crystal & system & method & result \\
\hline
gaseous Cu(acac)(CNMe)⁺ & doublet, cation of: (acetylacetonato)(methyl isocyanide)copper & ωB97X-D3(BJ) & shortest Cu-O distance (center to ligand) 1.804 Å; longest Cu-O distance (center to ligand) 1.869 Å; Cu-C distance (center to ligand) 1.975 Å; smallest C-Cu-O angle 103 degrees; largest C-Cu-O angle 159 degrees; O-Cu-O angle 98 degrees \\
gaseous Cu(acac)(PEt3) & acac: acetylacetonato & PBE0-D3(BJ) & shortest Cu-O distance (centre to ligand) 1.946 Å; longest Cu-O distance (centre to ligand) 1.982 Å; Cu-P distance (centre to ligand) 2.126 Å; intrinsic atomic orbital charge on the central Cu 0.61 e; Bader charge on the central Cu 0.54 e \\
gaseous Cu(OAc)⁻ & doublet, rearranged, anion of: (acetato)copper & ωB97X-D3(BJ) & shortest Cu-O distance 1.943 Å \\